Calculated properties

Task: estimate the ωB97M-V//r2SCAN+rVV10 result for the etch step (*O)2SiF2 + HF(g) + H2O(g) → (*O)SiF3 + *OH + H2O(g) (HF breaking the Si-O back bond, with H2O as the proton's relay) on α-quartz SiO2(0001) with 9.7 Q2 silanols (OH groups) per nm² (1.44 nm² slab cell) (remark: not checked against measurements).
Answer: pre-reaction coadsorption energy of both molecules, negative when bound -1.20 eV, overall reaction energy, separated reactants to separated products -0.02 eV, overall reaction energy at the most favorable site found, separated reactants to separated products -0.37 eV and reaction energy to the adsorbed products, referenced to the separated reactants, excluding desorption -0.58 eV